HSE12s predicts that the (001) surface of NiCu3 [Pmmn] (8.6 Å film) has a D(E) averaged from about 0.2 eV below to about 0.2 eV above EF of 0.252 states/eV per atom.

r2SCAN+D3(BJ)+SOC predicts that a sheet of Mo4ReS8Se2 [Cm] (2 layers) (remark: doubtful: the average over energy may be far from the value at the Fermi level itself, and can even change the other way) has a D(E) averaged from about 0.2 eV below to about 0.2 eV above EF of 0.465 states/eV per atom.

PBEsol predicts that a (110) surface slab of ZrTiCoPd (film thickness ~8 Å, plane indexed on the ordered lattice, Ir replacing the outermost Co atoms) has a D(E) averaged from about 0.2 eV below to about 0.2 eV above EF of 0.842 states/eV per atom.

r2SCAN+SOC predicts that SrHfP2 [R3m, #160] has a D(E) averaged from about 0.2 eV below to about 0.2 eV above EF of 0.114 states/eV per atom.

PBEsol gives Au2AgInSb(11-20) surface [P3m1, #156] (6.4 Å thick film) (remark: doubtful) a D(E) averaged from about 0.2 eV below to about 0.2 eV above EF of 0.369 states/eV per atom.

r2SCAN gives a (100) surface slab of IrCu (thickness ≈ 11 Å, indexed as {111} in the underlying cubic cell, Ag substituted for the outermost Cu) a D(E) averaged from about 0.2 eV below to about 0.2 eV above EF of 1.163 states/eV per atom.

OFR2 predicts that V3N2(0001) surface [R-3c, #167] (9.4 Å thick film) has a D(E) averaged from about 0.2 eV below to about 0.2 eV above EF of 0.788 states/eV per atom.

PBEsol gives PtSn4(0 0 1) surface [P4/nbm, #125] (11.2 Å thick film) (remark: doubtful) a D(E) averaged from about 0.2 eV below to about 0.2 eV above EF of 0.456 states/eV per atom.